DFT results

InGaZnO4 (amorphous, quench rate = 270 K/ps), H atom (of a hydroxyl; nearest O at 1.014 and 1.64 Å; its O has Ga at 1.92 Å (which has 4 O), Ga at 2.12 Å (5 O), Zn at 2.28 Å (5 O)) at interstitial H (charge -1; as a hydroxyl; nearest metals Ga at 2.5 Å, Ga at 2.6 Å, Zn at 2.6 Å, In at 2.7 Å and Ga at 2.8 Å); r2SCAN meta-GGA (remark: such values missed their lab check, which had only other elements; a learned potential made the glass; it may ionize in a larger cell; metals trap two of the electrons, and in HSE06 such forms are almost never as stable as charge +1; includes a lasting rearrangement of the glass); nuclear quadrupole coupling constant C_Q of ²H: 0.164 MHz; EFG asymmetry parameter η: 0.08